Computed values

Within PET-OMat-S (machine-learned potential), Cr2La2O3Te2 (I4/mmm) (remark: not the ground state) is found to have a bulk modulus B of 69 GPa. Within GGA-PBEsol, Pb3SnTe4 (R-3m) is found to have a formation enthalpy of -0.35 eV atom⁻¹. Br6PdPt (R-3) was studied in r²SCAN+rVV10+SOC, where its electronic DOS in a window of about ±0.2 eV centered on the Fermi energy equals 0.748 states/eV per atom. MgPtZn (Amm2) was studied in PET-MAD-S 1.6 (machine-learned potential), where its formation enthalpy equals -0.63 eV atom⁻¹. Within DFT-LDA, chalcopyrite GeSb2Zn (+3% isotropic strain within the (001) plane) is found to have a lowest zone-centre optic mode frequency (negative when imaginary) of 53.19 cm-1. In2SnTe4S (P1) was studied in r²SCAN (remark: doubtful: it relaxed to a cell whose proportions differ from the given one's by over 8%), where its m_h* (harmonic average over directions) equals 0.500 m_e, its Voigt–Reuss–Hill shear modulus equals 7.27 GPa, its aggregate Young's modulus Y (VRH) equals 18.45 GPa, its ω_max(Γ) of the simulation cell equals 324.9 cm-1, its mixing enthalpy with respect to P1 In2SnS5 and P1 In2SnTe5 equals 4.037 meV per atom and its Poisson's ratio (Hill) equals 0.269. IO4Sc2Tm (P4/mmm) was studied in GGA-PBEsol, where its theoretical density equals 6.022 g/cm3, its ⟨d_NN⟩ equals 2.245 angstrom, its unit cell dimension a equals 3.752 angstrom, its unit-cell edge length c equals 8.812 angstrom and its ⟨d⟩ from the Sc site to its 4 NNs equals 2.024 angstrom. Within r²SCAN, AsGaInN (Pmn2_1) is found to have a V/N of 18.7 Å^3/atom.